DFT results

KRbCsP [P-3m1] | r2SCAN | density: 2.98 g/cm^3 | E_compound − E_competing phases: 0 meV per atom | cohesive energy (E_coh): 1.74 eV/atom
W2BaNaO6 [P4/mmm] | r2SCAN | density: 8.31 g/cm^3 | cohesive energy (E_coh): 6.05 eV/atom | DOS at EF: 0.153 per eV per atom